[transition-state theory on r2SCAN+rVV10] hydroxylated (101) face of α-cristobalite (SiO₂) bearing 4.9 Q³ silanols per nm², etch step (*O)SnF3 + H2O(g) → *OH + SnF3(OH)(g) (H2O breaking the last Sn-O back bond; once the site has reacted with 2 HF; Sn in place of the reacting Si atom; the site also has a dative bond to *OH), 1.63 nm² supercell (remark: this method missed its lab check on barriers; a higher saddle may lie on the way; other bonds change too; the products lie above the transition state; the saddle may be that of another motion): log10 of the rate of crossing the barrier in s⁻¹ (from the gas at 1 Torr, per free site, 250 °C) = 2.6, log10 of the rate of crossing the barrier in s⁻¹ (from the gas at 1 Torr, per free site, 600 °C) = 2.6, log10 of the rate constant of crossing the barrier in s⁻¹ (from the adsorbed state, 25 °C) = -2.1, log10 of the rate constant of crossing the barrier in s⁻¹ (from the adsorbed state, 250 °C) = 4.9, log10 of the rate constant of crossing the barrier in s⁻¹ (from the adsorbed state, 600 °C) = 8.7
[transition-state theory on HSE06-D3(BJ)//r2SCAN+rVV10 with a ωB97M-V cluster correction] dimerized Si(100)-(2×1) with one terminal Si-H bond per dimer atom, etch step (*Si)2(*SiH)SiBr + Br2(g) → (*Si)2SiBr2 + *SiHBr (Br2 breaking the Si-Si dimer bond), 1.18 nm² supercell (remark: r2SCAN+rVV10 missed its lab check on barriers; a lower path may exist; for an etchant aimed at that atom, though a free one may go elsewhere): log10 of the rate of crossing the barrier in s⁻¹ (from the gas at 1 Torr, per free site, 25 °C) = -7.0, log10 of the rate of crossing the barrier in s⁻¹ (from the gas at 1 Torr, per free site, 250 °C) = -3.1, log10 of the rate of crossing the barrier in s⁻¹ (from the gas at 1 Torr, per free site, 600 °C) = -0.9, log10 of the rate constant of crossing the barrier in s⁻¹ (from the adsorbed state, 25 °C) = -2.9, log10 of the rate constant of crossing the barrier in s⁻¹ (from the adsorbed state, 250 °C) = 3.7, log10 of the rate constant of crossing the barrier in s⁻¹ (from the adsorbed state, 600 °C) = 7.1
[transition-state theory on RPBE//r2SCAN+rVV10] H-terminated Ge(111) (one H per surface Ge atom), etch step (*Ge)SiCl3 + H2O(g) → *GeH + SiCl3(OH)(g) (H2O breaking the last Si-Ge back bond), 1.25 nm² supercell (remark: r2SCAN+rVV10 missed its lab check on barriers): log10 of the rate of crossing the barrier in s⁻¹ (from the gas at 1 Torr, per free site, 25 °C) = -24.3, log10 of the rate of crossing the barrier in s⁻¹ (from the gas at 1 Torr, per free site, 250 °C) = -13.0, log10 of the rate of crossing the barrier in s⁻¹ (from the gas at 1 Torr, per free site, 600 °C) = -6.8